methylated a-SiO2 (SiOCH model) with 2.8 Si-CH3 and 1.4 OH per nm², reaction O-H* + Ru(acac)3 → O-Ru(acac)2* + Hacac (Ru(acac)3 = tris(acetylacetonato)ruthenium) at a full inhibitor layer of bis(dimethylamino)dimethylsilane (bound by SiMe2(NMe2)2 + H* → SiC4H12N* + C2H7N; 0.7 per nm²), 1.45 nm² cell by r2SCAN+rVV10 (remark: not checked against measurements; one patch of a glass that a learned potential made; the slab may have a lower form) => TS energy relative to separated reactants 1.46 eV, ΔE_rxn (separated reactants → adsorbed products) 1.00 eV, ΔE, separated reactants → separated products 1.52 eV
pristine Pt(111), reaction [C5H7O2]* + Ru(tmm)(CO)3 → [C5H7O2]Ru(tmm)(CO)2* + CO (Ru(tmm)(CO)3 = tricarbonyl(trimethylenemethane)ruthenium) at a full inhibitor layer of acetylacetone (enol) (bound by Hacac → C5H7O2* + ½ H2; 2.4 per nm²), 1.67 nm² cell by optB88-vdW//r2SCAN+rVV10 (remark: not checked against measurements; an unconfirmed saddle) => TS energy relative to separated reactants 0.98 eV, activation barrier relative to the adsorbed state 1.78 eV
clean TiN(100), reaction [C4H10O3P]* + Mo(cht)(CO)3 → [C4H10O3P]Mo(cht)(CO)2* + CO (Mo(cht)(CO)3 = tricarbonyl(cycloheptatriene)molybdenum) at a full inhibitor layer of butylphosphonic acid (bound by BuPO3H2 → PC4H10O3* + ½ H2; 5.6 per nm²), 1.78 nm² cell by optB88-vdW//r2SCAN+rVV10 (remark: not checked against measurements; a structure isn't fully relaxed; from a constrained structure, not a true saddle) => TS energy relative to separated reactants 9.03 eV, activation barrier relative to the adsorbed state 9.60 eV
bare W(110), reaction Hf(NMe2)4 → C8H23HfN4* + H* (by C-H scission; Hf(NMe2)4 = tetrakis(dimethylamido)hafnium) at a full inhibitor layer of trichloro(propyl)silane (bound by Si(nPr)Cl3 → SiC3H7* + 3 Cl*; 1.3 per nm²), 1.48 nm² cell by r2SCAN+rVV10 (remark: not checked against measurements; the inhibitors move aside, over an unknown barrier) => TS energy relative to separated reactants -0.49 eV, activation barrier relative to the adsorbed state 1.07 eV, transition-state destabilization by the inhibitor (positive if raised), inhibited minus uninhibited surface at their respective best sites 3.13 eV, ΔE_rxn (separated reactants → adsorbed products) -0.99 eV
amorphous HfO2 with 6.7 OH/nm², reaction [C5H7O2]* + Ru(tmm)(CO)3 → [C5H7O2]Ru(tmm)(CO)2* + CO (Ru(tmm)(CO)3 = tricarbonyl(trimethylenemethane)ruthenium) at a full inhibitor layer of acetylacetone (enol) (bound by Hacac + OH* → C5H7O2* + H2O; 3.3 per nm²), 1.19 nm² cell by HSE06-D3(BJ)//r2SCAN+rVV10 (remark: not checked against measurements; one patch of a glass that a learned potential made) => TS energy relative to separated reactants 1.72 eV, activation barrier relative to the adsorbed state 2.30 eV, ΔE_rxn (separated reactants → adsorbed products) 1.36 eV, ΔE, separated reactants → separated products 1.31 eV
pristine Ru(0001), reaction HfCl4 → HfCl3* + Cl* at a full inhibitor layer of trimethoxy(propyl)silane (bound by Si(nPr)(OMe)3 → SiC6H15O3* + ½ H2; 1.9 per nm²), less one molecule per cell,, 1.57 nm² cell by rev-vdW-DF2//r2SCAN+rVV10 (remark: not checked against measurements) => TS energy relative to separated reactants -2.46 eV, activation barrier relative to the adsorbed state 0.30 eV, transition-state destabilization by the inhibitor (positive if raised), inhibited minus uninhibited surface at their respective best sites -0.14 eV, ΔE_rxn (separated reactants → adsorbed products) -2.52 eV
pristine Cu(111), reaction [C6H5S]* + HfCp(NMe2)3 → NMe2* + [C6H5S]Hf(C5H5)(NMe2)2 (HfCp(NMe2)3 = (cyclopentadienyl)tris(dimethylamido)hafnium) at a full inhibitor layer of benzenethiol (bound by PhSH → C6H5S* + ½ H2; 5.4 per nm²), 1.48 nm² cell by rev-vdW-DF2//r2SCAN+rVV10 (remark: not checked against measurements; a surface atom is drawn up, over an unknown barrier; an inhibitor lifts off the surface, over an unknown barrier; from a constrained structure, not a true saddle) => TS energy relative to separated reactants 0.98 eV, activation barrier relative to the adsorbed state 1.59 eV
amorphous SiO2 containing one OH for every six silicon atoms (simulated as Si36O75H6), reaction Si-O + H2 → Si-H + H-O of one molecule with one Si-O bond, at one 1.62 Å bond picked as typical, with the attacked Si bonded to 4 O, and the leaving O to 2 Si at an angle of 131° to the bond by r2SCAN on r2SCAN+rVV10 geometries (remark: barely checked against measurements; the glass is a bond-switching model; probably about 0.2 eV too low, to judge by coupled cluster on molecules) => energy of the transition state with respect to the separated reactants (free molecule and glass) 2.74 eV, barrier height from the molecule's lowest-energy configuration adjacent to the bond 2.21 eV
amorphous Al2O3 with 7.2 OH/nm², reaction O-[C3H9Si]* + GaCl3 → O-GaCl2* + [C3H9Si]Cl at a full inhibitor layer of (dimethylamino)trimethylsilane (bound by SiMe3(NMe2) + H* → SiC3H9* + C2H7N; 2.7 per nm²), 1.11 nm² cell by ωB97M-V//r2SCAN+rVV10 (remark: not checked against measurements; one patch of a glass that a learned potential made; the slab has a lower form) => TS energy relative to separated reactants 0.17 eV, activation barrier relative to the adsorbed state 1.61 eV, ΔE_rxn (separated reactants → adsorbed products) -0.11 eV, ΔE, separated reactants → separated products 0.08 eV
amorphous Si3N4 film surface with NH2 and NH site densities of 4.3 and 4.3 nm⁻², respectively, reaction [C5H7O2]* + Ru(dmbd)(CO)3 → [C5H7O2]Ru(dmbd)(CO)2* + CO (Ru(dmbd)(CO)3 = tricarbonyl(2,3-dimethylbutadiene)ruthenium) at a full inhibitor layer of acetylacetone (enol) (bound by Hacac + NH2* → C5H7O2* + NH3; 3.4 per nm²), 1.16 nm² cell by rev-vdW-DF2//r2SCAN+rVV10 (remark: not checked against measurements; an unconfirmed saddle; its edge-sharing tetrahedra may be unusually reactive; one patch of a glass that a learned potential made; the slab has a lower form) => TS energy relative to separated reactants 1.06 eV, activation barrier relative to the adsorbed state 1.58 eV